{"compound": "bare α-quartz SiO2(0001), closed by siloxane bridges", "system": "band of the C-C stretch of CH3 bonded to C (mixed with the N-C stretch of CH2 bonded to C and N; 3 modes per cell) at the reacting site after the step Hf(NEtMe)4 → Hf(NEtMe)3* + NEtMe*, 1.4 nm² cell", "method": "r2SCAN+rVV10", "remark": "the product may have lower forms", "mean length of the stretching bonds [Å]": 1.527, "Cartesian force constant between the bond's two atoms (along the bond) [eV/Å²]": 17.3, "share of the named motion in the band [%]": 30}